First-principles data

| formula | system | method | In–P distance to the leaving group [Å] | imaginary frequency magnitude [cm^-1] |
|---|---|---|---|---|
| the third transition state in the aqueous cleavage of the In-P bond of In(OH)2(H2O)-PH2 (a cluster model of InP) by acetic acid | 3 further explicit waters, etchant at 1 mol/L, a path on which the metal first binds the new group; at this point: H transfer | B3LYP-D4/C-PCM | 2.578 | 1200 |